We ran optB88-vdW on CaRh2GeP in I4mm (on the lattice of BaRh2GeP) and found that its density of states within about 0.2 eV of the Fermi energy is 0.373 states/eV per atom.